Calculated properties

DFT-PBEsol gives orthorhombic Al₂BaSr (Amm2, orthorhombic) a Poisson's ratio (Hill average) of 0.323, a longitudinal speed of sound in a polycrystal of 3.469 km/s, a transverse speed of sound in a polycrystal of 1.773 km/s and an elastic Debye temperature of 181.6 K.

DFT-r2SCAN gives rhombohedral CMgTi₂ (R3m, rhombohedral) a lowest optical phonon at the zone centre (negative if imaginary) of 114.6 cm⁻¹.

PET-OMat-S (machine-learned potential) gives orthorhombic Mo₃Ta₅ (Pmm2, orthorhombic) an energy of formation of -0.11 eV per atom.

SevenNet-l3i5 (machine-learned potential) gives tetragonal Al₂MoPt (P4/mmm, tetragonal) an energy of formation of -0.54 eV per atom.

DFT-PBEsol gives trigonal CrRh₉Ta₂ (P-3m1, trigonal) a bulk modulus of 283 GPa.

PBEsol+DMFT gives orthorhombic NiPSr₂ (Amm2, orthorhombic) (on the lattice of Ca2NiP) a largest lasting moment of a d shell in the paramagnet of 0.050 μB, a largest instantaneous moment of a d shell of 0.867 μB and a mass enhancement of the quasiparticles of 1.045.

DFT-PBEsol predicts that rhombohedral Ca₂N₄SeSr₆ (R3m, rhombohedral) (+1.6% biaxial strain in the (0001) plane) (remark: without LO-TO splitting) has a top optical phonon of 416 cm⁻¹.

PET-OMat-S (machine-learned potential) predicts that MgSnCu4 (F-43m) has an energy of formation of -0.13 eV per atom.

PET-MAD-S 1.6 (machine-learned potential) gives rhombohedral H₂PtSr (R-3m, rhombohedral) an energy of formation of -0.64 eV per atom.

PET-OMAD-S (machine-learned potential) predicts that Rb2AuCuS2 (C2/m) has a bulk modulus of 17 GPa.

DFT-PBEsol gives orthorhombic Cd₂STe (Pmn2₁, orthorhombic) (at 1 GPa) a volume of 28.5 Å³ per atom.

DFT-PBEsol gives BaHgAsH (P4/nmm) (-0.5% biaxial strain in the (001) plane) a lowest optical phonon at the zone centre (negative if imaginary) of 40.64 cm⁻¹.

DFT-HSE06 predicts that tetragonal AlAsIn₄P₄ (I-4m2, tetragonal) has a lowest optical phonon at the zone centre (negative if imaginary) of 51.55 cm⁻¹.

PET-OMat-S (machine-learned potential) gives tetragonal BaCaMg (I4mm, tetragonal) (+2% biaxial strain in the (110) plane) an energy relative to the unstrained cell of 3.175 meV/atom and a mean in-plane stress, positive in tension of 0.614 GPa.

HISS gives orthorhombic MgPd₅ (Cmmm, orthorhombic) a density of states within about 0.2 eV of the Fermi level of 0.523 states/eV per atom.

PET-OMAD-S (machine-learned potential) predicts that In4PAs2Sb (I-4) has a lowest optical phonon at the zone centre (negative if imaginary) of 49.16 cm⁻¹, a mean lattice thermal conductivity at 300 K of 11.33 W/(m K), a lattice thermal conductivity across the c axis at 300 K of 11.76 W/(m K), a lattice thermal conductivity along the c axis at 300 K of 10.48 W/(m K) and a mean lattice thermal conductivity at 300 K with a single isotope of each element of 11.36 W/(m K).

PET-MAD-S 1.6 (machine-learned potential) predicts that Mg2La2Cu2Si3Ge (C2) has a shear modulus (Hill average) of 48.73 GPa, a Young's modulus (Hill average) of 120.1 GPa, a Poisson's ratio (Hill average) of 0.232, a longitudinal speed of sound in a polycrystal of 5.157 km/s, a transverse speed of sound in a polycrystal of 3.046 km/s and an elastic Debye temperature of 374.6 K.

r2SCAN+rVV10 predicts that monoclinic MoRe₂S₃Se₂Te (Cm, monoclinic) has a volume of 20.4 Å³ per atom.

DFT-r2SCAN gives HfZrTa2Ge2 (I4mm) (+1% uniaxial strain along [110], other dimensions held) a density of states within about 0.2 eV of the Fermi level of 0.404 states/eV per atom, an energy relative to the unstrained cell of 2.042 meV/atom and a uniaxial stress, positive in tension of 3.404 GPa.

BEEF-vdW predicts that tetragonal CuIn₃Sb₂Te₂ (P-4m2, tetragonal) (-3% uniaxial strain along [100], other dimensions held) has an energy relative to the unstrained cell of 6.480 meV/atom and a uniaxial stress, positive in tension of -2.030 GPa.

r2SCAN+rVV10 gives monoclinic PtSe₄Te (C2/m, monoclinic) a shear modulus (Hill average) of 16.40 GPa, a Young's modulus (Hill average) of 42.60 GPa and a Poisson's ratio (Hill average) of 0.299.

PET-OMAD-S (machine-learned potential) gives BaPtZnIn (R3m) an elastic constant C44 of 11.05 GPa, a Poisson's ratio (Hill average) of 0.373, a longitudinal speed of sound in a polycrystal of 2.905 km/s, a transverse speed of sound in a polycrystal of 1.307 km/s and an elastic Debye temperature of 148.6 K.

DFT-r2SCAN predicts that NbW2Mo9 (Immm) (+1.5% biaxial strain in the (010) plane, other dimensions held) has a lowest optical phonon at the zone centre (negative if imaginary) of 132.6 cm⁻¹.

DFT-r2SCAN gives Zn3Y2Mn (P4/mmm) a net moment of 0.58 μB per atom.